Ga substituted at the Ti position in non-crystalline Ti38B25N37, mean across local environments, one per site / r²SCAN (remark: not checked against measurements; a learned potential made the glass; sites were chosen for an easy hop of the host's atom) / binding energy to a neighboring Ti vacancy (positive = attractive): 0.06 eV
In substituted at the Ti position in non-crystalline Ti47N33O20, mean across local environments, one per site / r²SCAN (remark: not checked against measurements; a learned potential made the glass; only 2 sites gave a value; sites were chosen for an easy hop of the host's atom) / binding energy to a neighboring Ti vacancy (positive = attractive): 0.35 eV / ΔE‡ for the hop into a neighboring Ti vacancy: 0.24 eV / excess activation energy of vacancy-mediated hopping over Ti's own (hop barrier difference less vacancy binding): -1.04 eV
Ga substituted at the Ti position in non-crystalline Ti47N33O20, mean across local environments, one per site / PBEsol on r2SCAN geometries (remark: not checked against measurements; a learned potential made the glass; some hops don't start from their lowest state; only 2 sites gave a value; sites were chosen for an easy hop of the host's atom) / binding energy to a neighboring Ti vacancy (positive = attractive): 0.07 eV / ΔE‡ for the hop into a neighboring Ti vacancy: 0.34 eV / excess activation energy of vacancy-mediated hopping over Ti's own (hop barrier difference less vacancy binding): -0.81 eV